Computed values

* Mo6SnSe8 (R-3), As substituting for Sn, 1 in 4: DFT (LDA) (remark: doubtful: it includes the strain energy of another functional's geometry) substitution energy 1.48 eV
* Rb2TiF5 (Immm): HSEsol highest spin moment of any atom 0.780 μB
* CaZn3Ga (I4mm), (100) surface, 4.2 Å film: DFT-r2SCAN workfunction 3.56 eV
* In1 Ti8(001) surface (I4/mmm, #139), 5.9 Å film: HISS (remark: doubtful: it includes the strain energy of another functional's geometry) surface energy γ 1.88 J/m²
* O4 Sb1 Tl1(100) surface (Cmmm, #65), 6.9 Å film: DFT-PBEsol calculated band gap 0.00 eV
* C1 Ge2 La2 Mn2(010) surface (C2/m, #12), 8.2 Å film: HISS magnetic moment 1.14 μB/atom
* Hf3Co2Ni2Si5 (Pmm2), neutral H interstitial, 24-atom cell: HSEsol electronic density of states near the Fermi level (within about 0.4 eV) 0.307 states/eV per atom
* FePt2Zn (P4/mmm): DFT-PBEsol average volume per atom 13.7 Å³/atom
* La1 P1 S1 Zn1(11-20) surface (R-3m, #166), 6.5 Å film: DFT-r2SCAN surface energy γ 0.58 J/m²
* Pt5 Ti3(110) surface (P4/mmm, #123), 9.3 Å film: DFT-PBEsol workfunction 4.72 eV
* SrRuFeGe2 (I-4m2), neutral Ru vacancy, 25-atom cell: DFT-HSE06 electronic density of states near the Fermi level (within about 0.4 eV) 0.281 states/eV per atom, spin polarization near the Fermi level 16.05 %, net spin magnetisation per cell 12.87 μB, highest spin moment of any atom 2.981 μB
* Au1 Fe2 Rh1 (P4/mmm, #123), neutral Fe_Rh center, 32-atom cell: DFT-PBEsol average nearest-neighbor outward relaxation at the defect site -0.018 Å, maximum atomic displacement in the host lattice 0.027 Å